hexagonal VMoSi(10-10) slab (No. 189), 11.5 Å thick film / HSE06 / density of electronic states g(E) within roughly 0.2 eV on either side of the Fermi level: 0.496 states/eV per atom
trigonal LaZn2As2(10-11) slab (No. 164), 9.7 Å thick film / WC / density of electronic states g(E) within roughly 0.2 eV on either side of the Fermi level: 0.444 states/eV per atom
ScGaAl, (001) film, about 8 Å thick (on the ordered crystal's own axes), with In for the outermost Ga / r2SCAN / density of electronic states g(E) within roughly 0.2 eV on either side of the Fermi level: 0.544 states/eV per atom
tetragonal HfTaC2(110) slab (No. 129), 11.3 Å thick film / HSE06 (remark: doubtful) / density of electronic states g(E) within roughly 0.2 eV on either side of the Fermi level: 0.204 states/eV per atom
orthorhombic NbW4Mo2 (No. 42) / r2SCAN / density of electronic states g(E) within roughly 0.2 eV on either side of the Fermi level: 0.407 states/eV per atom
tetragonal Au4Ag4Sn(110) slab (No. 139), 12.6 Å thick film / HSE12s (remark: doubtful) / density of electronic states g(E) within roughly 0.2 eV on either side of the Fermi level: 0.220 states/eV per atom
orthorhombic Ta2Ti3C5(010) slab (No. 71), 8.7 Å thick film / BEEF-vdW / density of electronic states g(E) within roughly 0.2 eV on either side of the Fermi level: 0.232 states/eV per atom
tetragonal SrMgPt2Zn (No. 119) / LDA / density of electronic states g(E) within roughly 0.2 eV on either side of the Fermi level: 0.359 states/eV per atom
tetragonal UGeTe(100) slab (No. 139), 8.1 Å thick film / LDA / density of electronic states g(E) within roughly 0.2 eV on either side of the Fermi level: 2.852 states/eV per atom / spin polarization P close to the Fermi level: 80.95 % / max. atomic spin moment m_s: 2.051 μ_B
Ti5In6 (Immm), (001) surface, 19.8 Å film / OFR2 / density of electronic states g(E) within roughly 0.2 eV on either side of the Fermi level: 0.958 states/eV per atom
BaY2Ag3, (110) film, about 8 Å thick (on the ordered crystal's own axes), with Sr for the outermost Ba / PBEsol / density of electronic states g(E) within roughly 0.2 eV on either side of the Fermi level: 1.024 states/eV per atom
rhombohedral Pt7Ag6(10-11) slab (No. 166), 4.5 Å thick film / r2SCAN / density of electronic states g(E) within roughly 0.2 eV on either side of the Fermi level: 0.882 states/eV per atom